Relaxed structures from a DFT study of a Si dangling bond (backed by three C) near the interface of nitrided SiO2 on the polar faces of 4H-SiC

They can include metastable forms and reference structures, such as a clean host or a free molecule. Learned potentials proposed many of the starting structures, and made any amorphous part.

A reaction's end (C83FH4N13O62Si122), relaxed in r2SCAN:
285
Lattice="11.0972 0 0 -0.4268 11.089 0 -0.4669 -0.38 26.8402" pbc="T T T"
C 7.986 0.701 0.545
C 2.026 2.059 0.713
C 3.287 7.288 0.694
C 0.209 7.948 0.685
C 10.129 2.939 0.797
C 6.34 6.515 0.753
N 5.005 1.377 0.923
C 1.215 5.058 0.863
N 8.375 8.786 0.887
N 5.406 9.566 0.866
N 2.45 10.249 0.941
N 10.543 10.971 0.897
N 7.095 3.607 0.971
N 4.193 4.284 0.972
N 9.25 5.823 1.006
Si 9.729 1.135 1.308
Si 5.027 7.853 1.28
Si 1.994 8.55 1.331
Si 10.046 9.288 1.294
Si 7.104 10.007 1.253
Si 1.577 0.324 1.36
Si 6.681 1.902 1.351
Si 3.757 2.588 1.361
Si 0.764 3.332 1.425
Si 8.776 4.135 1.43
Si 5.842 4.776 1.434
Si 2.944 5.514 1.425
Si 8.049 7.075 1.403
Si 4.139 10.758 1.361
Si -0.158 6.249 1.465
C 1.578 0.378 3.249
C 9.684 1.133 3.213
C 6.71 1.856 3.242
C 4.994 7.772 3.197
C 1.993 8.496 3.229
C 10.126 9.238 3.209
C 7.129 10.028 3.184
C 4.142 10.733 3.249
C 3.713 2.591 3.258
C 0.746 3.333 3.292
C 8.831 4.087 3.298
C 5.856 4.828 3.301
C 2.882 5.563 3.293
C -0.119 6.287 3.316
C 7.98 7.056 3.278
Si 8.838 10.486 3.844
Si 6.277 0.139 3.877
Si 3.287 0.869 3.89
Si 0.3 1.604 3.884
Si 8.407 2.352 3.888
Si 5.426 3.089 3.898
Si 2.454 3.828 3.912
Si 10.547 4.56 3.921
Si 7.557 5.328 3.92
Si 4.583 6.062 3.904
Si 1.591 6.786 3.906
Si 9.69 7.538 3.904
Si 6.699 8.297 3.858
Si 3.71 9.005 3.862
Si 0.722 9.738 3.872
C 6.276 0.137 5.78
C 3.29 0.872 5.785
C 0.3 1.606 5.777
C 8.412 2.35 5.782
C 5.432 3.092 5.787
C 2.448 3.833 5.796
C 10.549 4.568 5.801
C 7.558 5.324 5.801
C 4.58 6.062 5.792
C 1.588 6.79 5.797
C 9.689 7.536 5.791
C 6.695 8.282 5.768
C 3.711 9.003 5.771
C 0.727 9.735 5.771
C 8.836 10.479 5.753
Si 1.582 0.369 6.396
Si 9.69 1.109 6.392
Si 6.707 1.859 6.414
Si 3.728 2.599 6.409
Si 0.736 3.334 6.406
Si 8.834 4.083 6.405
Si 5.852 4.823 6.419
Si 2.876 5.562 6.413
Si -0.128 6.303 6.409
Si 7.979 7.049 6.415
Si 4.995 7.783 6.414
Si 2.008 8.512 6.419
Si 10.118 9.257 6.408
Si 7.129 9.998 6.403
Si 4.141 10.728 6.409
C 1.585 0.365 8.278
C 9.69 1.104 8.273
C 6.707 1.862 8.305
C 3.733 2.603 8.289
C 0.736 3.337 8.288
C 8.828 4.089 8.279
C 5.848 4.821 8.309
C 2.878 5.562 8.293
C -0.133 6.309 8.287
C 7.982 7.045 8.31
C 4.993 7.778 8.308
C 2.006 8.512 8.319
C 10.12 9.26 8.304
C 7.128 9.994 8.299
C 4.14 10.727 8.308
Si -0.116 -0.105 8.933
Si 7.987 0.629 8.933
Si 4.997 1.367 8.938
Si 2.035 2.079 8.887
Si 10.094 2.838 8.867
Si 7.131 3.593 8.935
Si 4.145 4.327 8.947
Si 1.164 5.095 8.89
Si 9.268 5.805 8.932
Si 6.273 6.546 8.942
Si 8.413 8.773 8.938
Si 5.421 9.496 8.944
Si 3.288 7.279 8.954
Si 0.292 8.022 8.95
Si 2.43 10.236 8.953
C 10.087 2.837 10.717
C -0.108 -0.096 10.84
C 7.989 0.633 10.833
C 4.993 1.367 10.834
C 2.045 2.07 10.75
C 7.138 3.598 10.831
C 1.165 5.107 10.753
C 9.271 5.802 10.837
C 6.276 6.546 10.84
C 8.415 8.78 10.835
C 5.414 9.486 10.846
C 4.147 4.329 10.857
C 3.279 7.271 10.863
C 0.28 8.019 10.861
C 2.424 10.23 10.866
Si 0.732 3.335 11.156
Si 9.71 1.145 11.44
Si 6.7 1.874 11.445
Si 8.866 4.064 11.441
Si 7.99 7.048 11.44
Si 1.59 0.396 11.505
Si 3.705 2.601 11.465
Si 5.865 4.822 11.482
Si 2.845 5.541 11.492
Si -0.12 6.277 11.492
Si 4.985 7.753 11.489
Si 1.985 8.497 11.49
Si 10.12 9.282 11.479
Si 7.12 10 11.456
Si 4.14 10.728 11.465
C 0.734 3.33 12.882
C 9.725 1.171 13.338
C 6.685 1.884 13.314
C 7.993 7.064 13.313
C 3.689 2.613 13.376
C 8.901 4.052 13.361
C 5.905 4.833 13.398
C 2.825 5.506 13.431
C -0.128 6.255 13.447
C 4.971 7.726 13.416
C 1.969 8.487 13.376
C 10.114 9.314 13.391
C 7.109 10.003 13.351
C 4.137 10.715 13.356
C 1.593 0.418 13.498
Si 0.359 1.84 13.906
Si 8.407 2.36 13.933
Si 2.214 3.738 13.897
Si -0.374 4.385 13.909
Si 7.663 5.331 13.935
Si 6.691 8.264 13.94
Si 3.684 8.987 13.935
Si 6.254 0.161 13.955
Si 3.334 0.89 14.013
Si 5.423 3.129 13.997
Si 9.68 7.587 13.967
Si 8.807 10.554 13.953
Si 4.552 5.963 14.062
Si 1.568 6.735 14.089
Si 0.72 9.746 14.079
C 0.735 3.302 15.203
O 7.963 5.45 15.547
F 6.659 8.245 15.541
O 3.64 0.971 15.638
O 8.39 2.194 15.572
O 3.488 8.948 15.557
O 8.559 10.744 15.587
N 6.303 0.414 15.697
O 4.544 5.678 15.701
N 9.52 7.776 15.677
N 5.377 3.107 15.759
N 0.741 9.435 15.828
N 1.636 6.801 15.868
Si 7.925 0.755 16.202
Si 5.059 1.468 16.301
H 0.72 3.276 16.292
Si 2.138 8.443 16.302
Si 8.991 6.325 16.442
Si 5.014 4.5 16.74
O 10.364 5.448 16.71
Si -0.617 8.78 16.708
Si 0.616 6.261 17.186
O 6.128 5.179 17.715
O 0.038 7.691 17.735
O 7.92 0.871 17.781
O 3.92 3.935 17.841
O 8.238 6.769 17.771
O 2.601 8.424 17.829
O 9.762 9.695 17.834
O 4.907 1.518 17.917
Si 6.878 6.357 18.527
O 1.167 5.66 18.612
O 5.958 7.68 18.699
O 0.276 0.659 18.834
Si 3.997 2.59 18.759
O 2.511 1.995 18.966
Si 10.009 10.475 19.224
Si 7.622 0.388 19.285
O 6.027 10.347 19.334
Si 2.472 8.86 19.364
O 2.07 10.426 19.37
Si 1.72 0.745 19.571
Si 5.537 8.841 19.747
O 9.002 -0.243 19.8
O 7.433 5.814 19.941
Si 0.684 6.381 20.027
O 3.948 8.789 20.005
O 7.413 1.739 20.143
O 10.143 6.221 20.118
O 1.436 7.84 20.099
O 4.624 2.795 20.224
O -0.376 9.81 20.562
Si 8.805 5.526 20.752
O 8.927 3.898 20.87
H 4.117 5.79 20.983
O 6.23 8.449 21.149
O 1.419 0.866 21.174
H 4.817 5.824 21.234
Si 7.919 2.714 21.346
O 1.194 5.653 21.389
Si 5.128 2.612 21.744
Si 0.209 10.674 21.83
O 6.545 3.387 21.908
O 5.445 1.07 22.155
O 8.575 6.146 22.219
O 7.591 10.431 22.164
O 8.652 1.841 22.502
Si 6.605 9.208 22.508
O 10.524 0.045 22.774
O 3.983 3.104 22.757
O 1.262 9.905 22.796
Si 8.969 0.331 23.003
Si 1.294 5.782 22.993
O 5.307 9.807 23.257
O 2.342 6.925 23.442
Si 5.279 0.237 23.533
O 1.834 4.373 23.544
Si 7.732 6.614 23.493
O 7.339 8.168 23.459
O 6.399 5.708 23.662
O -0.1 6.123 23.729
O 3.717 0.228 23.865
Si 3.185 3.66 24.036
Si 2.036 10.358 24.154
O 8.622 0.013 24.571
O 4.589 7.318 24.688
O 6.137 0.868 24.778
O 4.202 4.679 24.775
Si 5.297 5.862 24.824
O 8.636 6.533 24.81
Si 2.992 7.525 24.786
O 2.574 9.061 24.929
O 1.505 0.131 25.122
O 2.646 2.536 25.07
Si 10.127 6.049 25.091
O -0.056 2.157 25.205
O 8.266 2.368 25.348
Si 7.599 0.865 25.511
O 9.982 4.467 25.459
Si 1.422 1.652 25.678
Si 9.732 2.909 25.818
O 2.528 6.702 26.116
O -0.286 7.143 26.116
O 6.13 5.864 26.203
H 0.793 4.684 26.613

A reaction's end (C83FH4N13O62Si122), relaxed in HSE06:
285
Lattice="11.0972 0 0 -0.4268 11.089 0 -0.4669 -0.38 26.8402" pbc="T T T"
C 7.988 0.697 0.558
C 2.031 2.058 0.728
C 3.287 7.291 0.704
C 0.204 7.941 0.691
C 10.13 2.936 0.817
C 6.335 6.516 0.765
N 5.005 1.374 0.947
C 1.213 5.056 0.883
N 8.372 8.784 0.91
N 5.404 9.564 0.891
N 10.543 10.967 0.918
N 7.094 3.605 0.992
N 4.193 4.282 0.996
N 9.246 5.821 1.029
N 2.449 10.246 0.962
Si 9.729 1.13 1.325
Si 5.025 7.853 1.303
Si 1.99 8.547 1.347
Si 10.044 9.284 1.311
Si 7.102 10.005 1.273
Si 1.576 0.321 1.375
Si 6.681 1.899 1.366
Si 3.759 2.586 1.382
Si 0.765 3.328 1.441
Si 8.774 4.133 1.449
Si 2.945 5.515 1.441
Si 8.044 7.074 1.421
Si 4.137 10.756 1.383
Si 5.841 4.776 1.453
Si -0.163 6.246 1.482
C 9.681 1.131 3.227
C 4.989 7.772 3.214
C 1.988 8.495 3.242
C 10.123 9.236 3.222
C 7.126 10.027 3.199
C 1.575 0.377 3.263
C 6.708 1.854 3.256
C 3.71 2.589 3.274
C 0.744 3.331 3.306
C 8.828 4.085 3.314
C 5.853 4.827 3.316
C 2.879 5.563 3.308
C -0.123 6.286 3.332
C 7.975 7.055 3.293
C 4.138 10.731 3.266
Si 6.273 0.138 3.889
Si 3.283 0.868 3.902
Si 0.297 1.602 3.894
Si 8.404 2.35 3.899
Si 5.424 3.087 3.908
Si 2.451 3.828 3.923
Si 10.544 4.558 3.932
Si 7.554 5.327 3.932
Si 4.58 6.062 3.916
Si 1.587 6.785 3.918
Si 9.685 7.536 3.915
Si 6.695 8.297 3.871
Si 3.705 9.004 3.875
Si 0.718 9.737 3.882
Si 8.835 10.484 3.855
C 6.27 0.136 5.788
C 3.285 0.872 5.794
C 0.295 1.605 5.784
C 8.407 2.349 5.79
C 5.427 3.092 5.795
C 2.443 3.833 5.804
C 10.544 4.567 5.809
C 7.552 5.323 5.81
C 4.575 6.062 5.8
C 1.582 6.79 5.806
C 9.682 7.536 5.799
C 6.689 8.282 5.777
C 3.705 9.002 5.78
C 0.722 9.734 5.779
C 8.831 10.478 5.76
Si 1.576 0.368 6.4
Si 9.684 1.108 6.395
Si 6.701 1.858 6.418
Si 3.723 2.599 6.413
Si 0.731 3.333 6.41
Si 8.828 4.083 6.407
Si 5.846 4.823 6.423
Si 2.871 5.562 6.418
Si -0.134 6.303 6.412
Si 7.973 7.049 6.42
Si 4.988 7.783 6.42
Si 2.002 8.512 6.425
Si 10.112 9.257 6.413
Si 7.123 9.998 6.408
Si 4.135 10.728 6.415
C 1.577 0.364 8.28
C 9.683 1.103 8.273
C 6.699 1.863 8.307
C 3.726 2.603 8.291
C 0.729 3.337 8.291
C 8.82 4.089 8.278
C 5.84 4.822 8.31
C 2.871 5.563 8.295
C -0.141 6.309 8.288
C 7.973 7.045 8.312
C 4.984 7.778 8.311
C 1.998 8.511 8.322
C 10.112 9.261 8.306
C 7.119 9.995 8.301
C 4.132 10.727 8.311
Si -0.124 -0.105 8.933
Si 7.979 0.63 8.93
Si 4.99 1.366 8.937
Si 2.028 2.078 8.884
Si 10.085 2.838 8.862
Si 7.124 3.594 8.931
Si 4.136 4.327 8.946
Si 1.156 5.097 8.887
Si 9.26 5.805 8.929
Si 6.264 6.547 8.941
Si 0.284 8.022 8.949
Si 8.404 8.773 8.936
Si 5.412 9.496 8.944
Si 3.28 7.28 8.955
Si 2.422 10.236 8.953
C 2.037 2.067 10.744
C 10.076 2.836 10.71
C 1.156 5.11 10.747
C -0.118 -0.096 10.837
C 7.98 0.636 10.825
C 4.984 1.367 10.831
C 7.13 3.602 10.823
C 9.262 5.802 10.83
C 6.264 6.548 10.835
C 8.404 8.781 10.827
C 5.404 9.486 10.843
C 4.137 4.33 10.854
C 3.269 7.272 10.862
C 0.269 8.019 10.857
C 2.413 10.23 10.864
Si 0.723 3.335 11.137
Si 9.699 1.146 11.432
Si 6.693 1.879 11.431
Si 8.857 4.064 11.433
Si 7.98 7.05 11.428
Si 7.11 10.003 11.446
Si 1.58 0.397 11.5
Si 3.695 2.601 11.458
Si 5.855 4.824 11.472
Si 2.835 5.541 11.487
Si -0.131 6.277 11.483
Si 4.975 7.754 11.488
Si 1.972 8.496 11.482
Si 10.106 9.282 11.469
Si 4.13 10.728 11.457
C 0.724 3.33 12.861
C 9.717 1.173 13.329
C 6.676 1.897 13.295
C 7.985 7.061 13.291
C 7.098 10.016 13.33
C 3.677 2.614 13.366
C 8.893 4.051 13.351
C 5.894 4.837 13.384
C 2.813 5.503 13.425
C -0.142 6.253 13.435
C 4.954 7.725 13.412
C 1.951 8.486 13.373
C 10.095 9.313 13.376
C 4.125 10.714 13.35
C 1.581 0.419 13.49
Si 6.249 0.177 13.928
Si 0.347 1.842 13.885
Si 8.398 2.359 13.926
Si 2.199 3.735 13.878
Si -0.384 4.382 13.889
Si 7.653 5.333 13.913
Si 9.662 7.583 13.949
Si 3.666 8.984 13.908
Si 8.789 10.558 13.938
Si 3.325 0.894 14.005
Si 5.411 3.134 13.982
Si 6.69 8.27 13.958
Si 4.542 5.962 14.051
Si 1.55 6.728 14.075
Si 0.694 9.748 14.059
C 0.724 3.299 15.174
H 6.703 8.268 15.438
O 7.944 5.453 15.525
O 3.641 0.971 15.627
O 8.393 2.187 15.566
O 3.443 8.926 15.551
O 8.539 10.736 15.572
N 6.3 0.452 15.652
N 5.361 3.12 15.74
O 4.547 5.689 15.693
N 9.48 7.773 15.66
N 0.692 9.43 15.803
N 1.607 6.79 15.854
Si 7.911 0.752 16.191
Si 5.058 1.482 16.286
H 0.709 3.27 16.261
Si 2.055 8.429 16.287
Si 8.982 6.309 16.42
Si 5.014 4.507 16.73
O 10.355 5.434 16.675
Si 10.435 8.776 16.694
H 4.438 9.327 16.69
Si 0.59 6.252 17.175
F 4.95 9.661 17.414
O 6.137 5.174 17.699
O 0.006 7.682 17.704
O 7.879 0.827 17.771
O 3.929 3.95 17.841
O 8.251 6.739 17.759
O 2.523 8.457 17.805
O 9.744 9.688 17.836
O 4.925 1.55 17.901
Si 6.912 6.311 18.543
O 1.146 5.662 18.599
O 0.371 0.613 18.762
Si 4.026 2.609 18.762
O 6.035 7.639 18.757
O 2.554 1.995 18.986
Si 10.053 10.491 19.203
Si 7.66 0.407 19.309
Si 2.493 8.854 19.359
O 2.143 10.428 19.44
O 6.127 10.34 19.505
Si 1.768 0.737 19.574
O 9.092 -0.118 19.795
Si 5.567 8.825 19.755
O 7.481 5.719 19.923
Si 0.695 6.379 20.028
O 3.972 8.725 19.962
O 7.439 1.78 20.128
O 10.16 6.211 20.137
O 1.446 7.835 20.078
O 4.656 2.825 20.225
O -0.351 9.82 20.545
Si 8.834 5.501 20.776
O 8.983 3.883 20.938
O 1.394 0.889 21.156
O 6.185 8.398 21.191
Si 7.942 2.709 21.363
O 1.209 5.666 21.394
Si 5.152 2.63 21.747
Si 0.213 10.688 21.819
O 6.573 3.392 21.918
O 7.63 10.374 22.148
O 5.457 1.091 22.169
O 8.564 6.159 22.216
O 8.639 1.801 22.509
Si 6.606 9.187 22.512
O 10.53 0.031 22.775
O 4.008 3.13 22.757
O 1.278 9.938 22.785
Si 8.972 0.296 22.999
Si 1.301 5.777 22.999
O 5.336 9.831 23.267
Si 5.296 0.252 23.542
O 1.85 4.367 23.529
Si 7.731 6.61 23.502
O 2.337 6.921 23.462
O 7.33 8.158 23.484
O 6.406 5.7 23.689
O -0.089 6.101 23.748
O 3.736 0.231 23.872
Si 3.198 3.664 24.036
Si 2.047 10.372 24.149
O 8.611 -0.007 24.566
O 4.585 7.318 24.686
O 6.144 0.877 24.794
O 4.2 4.686 24.787
Si 5.295 5.867 24.837
O 8.648 6.524 24.809
Si 2.992 7.532 24.795
O 2.57 9.066 24.918
O 1.523 0.143 25.126
O 2.653 2.545 25.071
Si 10.132 6.041 25.106
O -0.042 2.165 25.23
O 8.288 2.35 25.362
Si 7.608 0.856 25.517
O 9.982 4.465 25.488
Si 1.437 1.659 25.688
Si 9.743 2.905 25.839
O 2.542 6.729 26.14
O -0.294 7.133 26.14
O 6.106 5.879 26.227
H 0.786 4.682 26.634

A reaction's end (C83FH4N13O62Si122), relaxed in HSE06:
285
Lattice="11.0972 0 0 -0.4268 11.089 0 -0.4669 -0.38 26.8402" pbc="T T T"
C 7.988 0.699 0.556
C 2.03 2.059 0.727
C 3.286 7.291 0.703
C 0.203 7.942 0.691
C 10.129 2.936 0.817
C 6.334 6.516 0.763
N 5.005 1.375 0.946
C 1.213 5.057 0.883
N 8.371 8.785 0.908
N 5.403 9.565 0.889
N 10.543 10.968 0.917
N 7.093 3.606 0.991
N 4.192 4.283 0.994
N 9.245 5.821 1.028
N 2.448 10.247 0.961
Si 9.728 1.131 1.324
Si 5.024 7.853 1.302
Si 1.989 8.548 1.346
Si 10.044 9.285 1.311
Si 7.101 10.006 1.272
Si 1.576 0.322 1.374
Si 6.681 1.9 1.365
Si 3.759 2.587 1.381
Si 0.765 3.329 1.441
Si 8.774 4.134 1.448
Si 2.944 5.516 1.441
Si 8.044 7.075 1.419
Si 4.137 10.756 1.382
Si 5.84 4.776 1.452
Si -0.163 6.247 1.482
C 9.68 1.131 3.225
C 4.989 7.772 3.212
C 1.988 8.495 3.241
C 10.122 9.237 3.221
C 7.125 10.028 3.198
C 1.575 0.378 3.262
C 6.708 1.854 3.255
C 3.71 2.59 3.273
C 0.743 3.332 3.305
C 8.828 4.086 3.313
C 5.853 4.827 3.315
C 2.879 5.564 3.307
C -0.124 6.286 3.331
C 7.974 7.056 3.291
C 4.138 10.732 3.265
Si 6.273 0.139 3.888
Si 3.283 0.868 3.902
Si 0.296 1.603 3.894
Si 8.404 2.351 3.899
Si 5.424 3.088 3.907
Si 2.45 3.828 3.922
Si 10.544 4.559 3.931
Si 7.553 5.327 3.931
Si 4.58 6.062 3.915
Si 1.587 6.786 3.917
Si 9.685 7.537 3.914
Si 6.694 8.297 3.869
Si 3.705 9.004 3.874
Si 0.718 9.737 3.881
Si 8.834 10.485 3.854
C 6.27 0.137 5.787
C 3.284 0.872 5.793
C 0.295 1.606 5.783
C 8.407 2.349 5.789
C 5.428 3.092 5.794
C 2.443 3.833 5.803
C 10.544 4.567 5.808
C 7.552 5.324 5.809
C 4.575 6.062 5.799
C 1.582 6.79 5.804
C 9.682 7.537 5.798
C 6.689 8.282 5.775
C 3.705 9.003 5.779
C 0.721 9.735 5.777
C 8.831 10.478 5.758
Si 1.576 0.369 6.399
Si 9.684 1.108 6.395
Si 6.702 1.859 6.418
Si 3.723 2.599 6.412
Si 0.731 3.333 6.41
Si 8.828 4.083 6.407
Si 5.846 4.823 6.422
Si 2.871 5.562 6.416
Si -0.134 6.303 6.411
Si 7.973 7.05 6.419
Si 4.988 7.784 6.419
Si 2.002 8.512 6.423
Si 10.112 9.257 6.412
Si 7.123 9.998 6.407
Si 4.135 10.728 6.413
C 1.577 0.364 8.278
C 9.683 1.103 8.273
C 6.699 1.862 8.306
C 3.727 2.603 8.29
C 0.73 3.336 8.29
C 8.82 4.089 8.278
C 5.841 4.822 8.309
C 2.871 5.562 8.293
C -0.141 6.309 8.286
C 7.974 7.046 8.31
C 4.985 7.778 8.309
C 1.998 8.512 8.32
C 10.112 9.261 8.304
C 7.12 9.995 8.3
C 4.132 10.727 8.309
Si -0.123 -0.105 8.932
Si 7.979 0.629 8.931
Si 4.99 1.367 8.936
Si 2.029 2.078 8.884
Si 10.085 2.838 8.862
Si 7.124 3.594 8.932
Si 4.137 4.327 8.945
Si 1.157 5.096 8.885
Si 9.26 5.805 8.929
Si 6.265 6.547 8.939
Si 0.284 8.022 8.947
Si 8.405 8.773 8.936
Si 5.413 9.496 8.942
Si 3.28 7.279 8.952
Si 2.422 10.236 8.951
C 2.038 2.067 10.743
C 10.076 2.836 10.709
C 1.156 5.109 10.745
C -0.117 -0.095 10.836
C 7.98 0.635 10.827
C 4.984 1.367 10.83
C 7.13 3.6 10.823
C 9.262 5.802 10.831
C 6.266 6.547 10.832
C 8.405 8.781 10.828
C 5.404 9.486 10.84
C 4.138 4.33 10.852
C 3.269 7.271 10.857
C 0.268 8.018 10.853
C 2.414 10.23 10.861
Si 0.724 3.335 11.136
Si 9.701 1.146 11.432
Si 6.692 1.877 11.434
Si 8.857 4.064 11.433
Si 7.98 7.05 11.429
Si 7.11 10.002 11.445
Si 1.582 0.396 11.501
Si 3.696 2.602 11.457
Si 5.857 4.824 11.472
Si 2.835 5.541 11.485
Si -0.13 6.277 11.483
Si 4.974 7.753 11.479
Si 1.972 8.496 11.479
Si 10.109 9.282 11.471
Si 4.13 10.728 11.457
C 0.724 3.329 12.859
C 9.717 1.173 13.328
C 6.676 1.891 13.3
C 8.894 4.051 13.349
C 7.982 7.067 13.3
C 7.097 10.007 13.337
C 4.126 10.714 13.348
C 3.679 2.616 13.364
C 5.896 4.837 13.384
C 2.813 5.504 13.42
C -0.141 6.252 13.432
C 4.958 7.725 13.401
C 1.951 8.484 13.36
C 10.101 9.314 13.379
C 1.583 0.419 13.489
Si 6.245 0.171 13.936
Si 0.349 1.842 13.885
Si 8.399 2.359 13.924
Si 2.2 3.737 13.876
Si -0.383 4.382 13.888
Si 7.655 5.332 13.918
Si 6.678 8.268 13.92
Si 3.665 8.982 13.915
Si 8.794 10.556 13.939
Si 3.327 0.894 14.003
Si 5.412 3.135 13.981
Si 4.541 5.963 14.047
Si 9.669 7.585 13.951
Si 1.552 6.731 14.076
Si 0.706 9.744 14.064
C 0.725 3.3 15.172
O 7.961 5.448 15.526
F 6.64 8.257 15.519
O 3.452 8.916 15.531
O 3.642 0.984 15.624
O 8.39 2.191 15.564
O 8.545 10.745 15.57
N 6.299 0.442 15.666
N 5.368 3.124 15.741
O 4.534 5.682 15.685
N 9.508 7.769 15.661
N 0.718 9.425 15.809
N 1.612 6.79 15.853
Si 7.915 0.755 16.188
Si 5.059 1.488 16.28
H 0.709 3.272 16.259
Si 2.102 8.427 16.283
Si 8.992 6.313 16.422
Si 5.011 4.513 16.727
O 10.361 5.434 16.685
Si -0.635 8.772 16.694
Si 0.599 6.255 17.175
H 4.65 9.663 17.22
O 6.122 5.199 17.698
O 0.012 7.679 17.717
H 4.606 10.187 17.739
O 7.888 0.835 17.769
O 3.93 3.948 17.839
O 8.253 6.747 17.757
O 2.544 8.415 17.813
O 9.762 9.692 17.828
O 4.926 1.548 17.898
Si 6.9 6.347 18.524
O 1.148 5.659 18.604
O 6.018 7.687 18.722
O 0.347 0.629 18.782
Si 4.019 2.606 18.756
O 2.548 1.987 18.97
Si 10.048 10.484 19.202
Si 7.657 0.4 19.299
Si 2.487 8.843 19.353
O 2.126 10.418 19.403
O 6.1 10.339 19.451
Si 1.761 0.732 19.564
O 9.07 -0.162 19.79
Si 5.565 8.827 19.775
O 7.454 5.778 19.924
Si 0.687 6.379 20.026
O 3.969 8.745 19.97
O 7.433 1.764 20.129
O 10.149 6.219 20.132
O 1.445 7.832 20.09
O 4.644 2.813 20.223
O -0.353 9.821 20.547
Si 8.814 5.521 20.761
O 8.949 3.898 20.9
O 1.416 0.878 21.154
O 6.202 8.411 21.195
Si 7.93 2.716 21.35
O 1.194 5.663 21.394
Si 5.14 2.623 21.745
Si 0.216 10.689 21.818
O 6.559 3.389 21.908
O 5.449 1.085 22.169
O 8.561 6.156 22.215
O 7.625 10.393 22.152
O 8.642 1.821 22.499
Si 6.616 9.197 22.525
O 10.531 0.05 22.764
O 3.997 3.125 22.754
O 1.27 9.934 22.792
Si 8.974 0.316 22.995
Si 1.294 5.777 22.997
O 5.338 9.829 23.272
Si 5.293 0.25 23.546
O 1.843 4.368 23.529
Si 7.732 6.611 23.502
O 2.334 6.919 23.459
O 7.344 8.164 23.486
O 6.401 5.709 23.684
O -0.093 6.105 23.749
O 3.733 0.225 23.876
Si 3.191 3.664 24.034
Si 2.041 10.369 24.154
O 8.615 0.009 24.561
O 4.58 7.319 24.683
O 6.144 0.879 24.793
O 4.198 4.686 24.779
Si 5.291 5.869 24.834
O 8.644 6.519 24.811
Si 2.987 7.529 24.794
O 2.562 9.062 24.922
O 1.519 0.143 25.128
O 2.65 2.545 25.07
Si 10.131 6.042 25.108
O -0.045 2.165 25.229
O 8.284 2.358 25.363
Si 7.608 0.862 25.517
O 9.985 4.466 25.489
Si 1.433 1.659 25.689
Si 9.741 2.908 25.84
O 2.541 6.724 26.139
O -0.296 7.136 26.139
O 6.102 5.879 26.223
H 0.786 4.682 26.634
